## Ge2Ni2Th(103) (space group I4/mmm, #139), non-spin-polarized
r2SCAN+rVV10 results
work function: 4.10 eV

## SrCaSeCl2 (space group P3m1)
r2SCAN+rVV10 results
volume: 27.9 Å³ per atom

## CuPSc2Te2 (space group R3m, #160)
r2SCAN+rVV10 results
density: 5.29 g/cm³
energy above competing phases: 94 meV/atom
cohesive energy: 4.63 eV/atom
states at Fermi level: 0.17 per eV per atom

## 3R-AgO2Sc
r2SCAN+rVV10 results
energy of formation: -2.53 eV per atom

## BaCsGaTe3 (space group Cmcm, #63)
DFT-HSE06 results
theoretical band gap: 1.28 eV

## Ga2SeS (space group R3m)
rev-vdW-DF2 results
net moment: 0.00 μB per atom

## B5Os4 (space group P6_3/mmc, #194), compare: mixture
PBEsol against the same mixture results
energy in PBEsol above the mixture of its competing phases: -6 meV per atom

## Fe3CdAlB3 (space group Cmcm)
DFT-r2SCAN results
remark: the magnetic order is undecided
net moment: 0.00 μB per atom